{"compound": "hexagonal N4Nb3Ta", "space_group": "P-6m2, hexagonal", "system": "W(Ta) center, 1/4 substitution", "method": "PBE", "substitution energy [eV]": 1.5}
{"compound": "Pt2S2SeTe", "space_group": "Pm", "system": "I substituting for Te, 1 in 4", "method": "optB88-vdW", "remark": "doubtful: it includes the strain energy of another functional's geometry", "substitution energy [eV]": 0.2}
{"compound": "trigonal C3NbTa2", "space_group": "P-3m1, trigonal", "system": "P(C) center (next to 3 Nb and 3 Ta), 1/12 substitution", "method": "SevenNet-l3i5 (machine-learned potential)", "substitution energy [eV]": 0.7}
{"compound": "tetragonal CNTiZr", "space_group": "P4mm, tetragonal", "system": "Cl(C) center (next to 5 Ti and 1 Zr), 1/8 substitution", "method": "LDA", "remark": "doubtful: it includes the strain energy of another functional's geometry", "substitution energy [eV]": 0.2}
{"compound": "NbSnS2Se2", "space_group": "P3m1", "system": "Bi substituting for S (next to 3 Nb), 1 in 8", "method": "PBE+D3(BJ)", "substitution energy [eV]": 1.9}
{"compound": "cubic As4Ga3In", "space_group": "P-43m, cubic", "system": "Zn(Ga) center, 1/12 substitution", "method": "r²SCAN", "remark": "doubtful", "substitution energy [eV]": 0.6}
{"compound": "4H-silicon carbide", "system": "P(Si) center (site 1 of 2), +1% (0001) epitaxial strain, dopant fraction 1/16", "method": "LDA", "remark": "doubtful: it includes the strain energy of another functional's geometry", "substitution energy [eV]": 2.0}
{"compound": "Br2Ca2CuO2", "system": "S(Br) center in a sheet, 1/8 substitution", "method": "PET-OMat-S (machine-learned potential)", "substitution energy [eV]": 1.8}
{"compound": "SnGe4SiN8", "space_group": "C2/m", "system": "Sb substituting for Ge (4-fold site), 1 in 8", "method": "revTPSS", "remark": "doubtful: it includes the strain energy of another functional's geometry", "substitution energy [eV]": 2.0}
{"compound": "cubic cuprous nitride", "system": "C(N) center, 1/8 substitution", "method": "PET-OMAD-S (machine-learned potential)", "substitution energy [eV]": 1.1}
{"compound": "HfNbC2", "space_group": "P4/mmm", "system": "Ta substituting for Hf, 1 in 8", "method": "r²SCAN", "substitution energy [eV]": 0.8}
{"compound": "trigonal Mo2S7SeW2", "space_group": "P3m1, trigonal", "system": "Bi(Se) center, 1/4 substitution", "method": "PBE+D3(BJ)", "substitution energy [eV]": 2.1}
{"compound": "monoclinic Cd3S3SeZn", "space_group": "Pm, monoclinic", "system": "Li(Zn) center, 1/4 substitution", "method": "LDA", "remark": "doubtful: it includes the strain energy of another functional's geometry", "substitution energy [eV]": 0.2}
{"compound": "tetragonal CTe2Ti2", "space_group": "I4/mmm, tetragonal", "system": "As(Te) center, 1/10 substitution", "method": "r2SCAN+rVV10", "substitution energy [eV]": 0.5}
{"compound": "hexagonal titanium monocarbide (TiC)", "space_group": "P63/mmc, hexagonal", "system": "P(C) center, 1/16 substitution", "method": "PET-OMat-S (machine-learned potential)", "substitution energy [eV]": 0.5}
{"compound": "rutile titania", "space_group": "P42/mnm, tetragonal", "system": "Cl(O) center, 1/16 substitution", "method": "PBE", "remark": "doubtful: it includes the strain energy of another functional's geometry", "substitution energy [eV]": 3.0}
{"compound": "SnPtS2Se2", "space_group": "P3m1", "system": "Te substituting for S (next to 3 Pt), 1 in 8", "method": "LDA", "remark": "doubtful: it includes the strain energy of another functional's geometry", "substitution energy [eV]": 0.3}
{"compound": "MoVS3Se", "space_group": "P3m1", "system": "Sb substituting for Se, 1 in 4", "method": "SevenNet-0 (machine-learned potential)", "remark": "doubtful: it includes the strain energy of another functional's geometry", "substitution energy [eV]": 1.0}
{"compound": "trigonal Ga2SSe", "space_group": "P3m1, trigonal", "system": "Cd(Ga) center (site 4 of 4), 1/16 substitution", "method": "PET-OMat-S+D3(BJ) (machine-learned potential)", "substitution energy [eV]": 0.9}
{"compound": "rhombohedral aluminium oxide (Al2O3)", "space_group": "R-3, rhombohedral", "system": "P(O) center, 1/24 substitution", "method": "PBE", "substitution energy [eV]": 8.7}
{"compound": "monoclinic C2N3Ti5", "space_group": "C2/m, monoclinic", "system": "P(C) center, 1/6 substitution", "method": "MACE-MPA-0 (machine-learned potential)", "substitution energy [eV]": 1.2}
{"compound": "trigonal Si3Sn", "space_group": "P-3m1, trigonal", "system": "Ge(Si) center (next to 4 Si), 1/24 substitution", "method": "PBEsol", "substitution energy [eV]": -0.1}
{"compound": "Ge3Si3N8", "space_group": "Imm2", "system": "Bi substituting for Ge (4-fold site), 1 in 6", "method": "PBEsol", "substitution energy [eV]": 4.7}
{"compound": "tetragonal Cr2CuSe4", "space_group": "I41/amd, tetragonal", "system": "Co(Cr) center, 1/8 substitution", "method": "LDA", "substitution energy [eV]": 0.3}
{"compound": "chalcopyrite ZGP", "space_group": "I-42d, tetragonal", "system": "Sn(P) center, 1/16 substitution", "method": "PBEsol", "substitution energy [eV]": 1.5}
{"compound": "epsilon-AuSn2", "system": "Ga(Sn) center (site 1 of 2), 1/16 substitution", "method": "PBEsol", "substitution energy [eV]": 0.2}
{"compound": "tetragonal HgMg6Sn", "space_group": "P4/mmm, tetragonal", "system": "Zn(Sn) center, 1/4 substitution", "method": "PW91", "remark": "doubtful: it includes the strain energy of another functional's geometry", "substitution energy [eV]": 0.6}
{"compound": "triclinic S3Se5Sn4", "space_group": "P1, triclinic", "system": "In(Sn) center (site 3 of 4), 1/8 substitution", "method": "r2SCAN+D3(BJ)", "substitution energy [eV]": 0.4}
{"compound": "trigonal selenium (Se)", "space_group": "P3121, trigonal", "system": "I(Se) center, 1/27 substitution", "method": "r2SCAN+D3(BJ)", "remark": "doubtful: it includes the strain energy of another functional's geometry", "substitution energy [eV]": 0.9}
{"compound": "AlB2-type vanadium diboride", "space_group": "P6/mmm, hexagonal", "system": "O(B) center, 1/16 substitution", "method": "LDA", "remark": "doubtful: it includes the strain energy of another functional's geometry", "substitution energy [eV]": 1.9}
{"compound": "Hf5C2N3", "space_group": "C2/m", "system": "B substituting for N (site 2 of 2), 1 in 9", "method": "SevenNet-0 (machine-learned potential)", "substitution energy [eV]": 2.7}
{"compound": "wurtzite boron nitride", "system": "Ti(B) center, 1/24 substitution", "method": "PBE", "substitution energy [eV]": 5.5}